Simulation summary

Ga$_2$O$_3$ with an amorphous structure, O atom (bonded to 3 Ga; 3.08 Å from the defect) at an O vacancy (charge +2; the missing O was bonded to 3 Ga; nearest metals Ga at 1.9 Å, Ga at 1.9 Å, Ga at 2.0 Å, Ga at 3.1 Å and Ga at 3.2 Å)
functional: HSE06 on r2SCAN geometries
remark: such values missed their lab check; a learned potential made the glass
¹⁷O C_Q: 4.74 MHz

SnS$_2$ under ZrSSe (S-Zr-Se from the bottom), AbC CaB-stacked bilayer, sites lettered from the bottom, anions in capitals, strained to a common lattice
functional: HSE06-D3(BJ) on r2SCAN+rVV10 geometries
remark: not checked against measurements; sensitive to the layer spacing, which this method didn't relax
ΔE relative to AbC AbC stacking: 119.28 meV per unit cell

MoBr$_4$ on Si-terminated Mo$_3$Si(110) with 7.4 Cl atoms per nm² preadsorbed, 1.35 nm² cell
functional: r2SCAN+rVV10//rev-vdW-DF2
remark: the same calculation in rev-vdW-DF2 missed its lab check on clean surfaces; the layer rearranges into a higher form than its reference, and a lower one may exist
binding energy to the surface (negative if bound): -0.88 eV

bare GaAs(110), Cl atom (bonded to As of the surface) of reacted ClF3 (split into Cl (on As), F (on As) and 2 × F (on Ga)), coverage 0.74 per nm²
functional: r2SCAN+rVV10
remark: other products may be lower
r(Cl_ads–As_surf): 2.22 Å
height h above the top non-H atom of the adsorbate-free slab: 2.0 Å